We ran r2SCAN on tetragonal Pd₃Te (space group No. 82) and found that its K_0 is 135 GPa.
When hexagonal KPd₃Tl₂ (space group No. 191) is calculated with r2SCAN, the K_0 is 73 GPa.
When cubic GeNa₃O₁₂Si₃Ta (space group No. 206) is calculated with r2SCAN, the K_0 is 142 GPa.
When rhombohedral BiO₃Tm (space group No. 161) is calculated with r2SCAN, the K_0 is 59 GPa.
When GdCu2O4 (space group C2/c) is calculated with r2SCAN+U, the K_0 is 170 GPa.
When rhombohedral Cl₆MnNb (space group No. 148) is calculated with r2SCAN+U, the K_0 is 27 GPa.
We ran r2SCAN on Zr5Rh2In4 (space group Pbam) and found that its K_0 is 119 GPa.
When ThHf4N6 (space group Cmcm) is calculated with r2SCAN+rVV10, the K_0 is 243 GPa.
When monoclinic OZn₂Zr₄ (space group No. 12) is calculated with r2SCAN, the K_0 is 131 GPa.
When tetragonal Al₂GaMn (space group No. 139) is calculated with r2SCAN, the K_0 is 86 GPa.
When cubic Lu₂O₇Pb₂ (space group No. 227) is calculated with r2SCAN, the K_0 is 164 GPa.
We ran r2SCAN on orthorhombic Hf₂IrNZr (space group No. 63) and found that its K_0 is 194 GPa.
We ran r2SCAN on cubic Ga₂In₆O₈Pt (space group No. 225) and found that its K_0 is 144 GPa.
We ran PBEsol on cubic NiSbZn (space group No. 216) and found that its K_0 is 113 GPa.
We ran r2SCAN on cubic O₃RaZr (space group No. 221) and found that its K_0 is 160 GPa.
We ran r2SCAN on La2Mn3IrSi4 (space group P-4m2) and found that its K_0 is 102 GPa.